{"compound": "La3NbO7", "space_group": "Pnma", "method": "Boltzmann equation in r2SCAN", "share of the lattice thermal conductivity that is tunnelling between modes at 300 K by the Boltzmann equation in r2SCAN [%]": 36.67, "ratio of the lattice thermal conductivity in r2SCAN at 300 K in the best direction to that in the worst": 1.54, "lattice thermal conductivity in r2SCAN at 300 K in the worst direction [W/(m K)]": 1.48, "mean width of the phonons, as a share of their frequency, in r2SCAN at 300 K [%]": 5.6, "mean lattice thermal conductivity at 300 K by the Boltzmann equation in r2SCAN [W/(m K)]": 1.82}
{"compound": "Ho3As2S", "space_group": "Immm, #71", "method": "r2SCAN+rVV10", "remark": "4f moments left out", "magnetic moment [μB per atom]": 0.0}